Computed values

| compound | system | method | shortest Mo–Mo bond length [Å] | max. Mo-Mo bond distance [Å] | substrate–adsorbate bond distance d(Mo–N) [Å] |
|---|---|---|---|---|---|
| clean Mo(110) surface | surface Mo atom (bonded to 10 Mo, and to N of the adsorbate; 0.1 Å above the adsorbate-free surface's top heavy atom) beside intact adsorbed SiMe3(NEt2), coverage 0.89 per nm² | r2SCAN+rVV10 | 2.71 | 3.20 | 2.62 |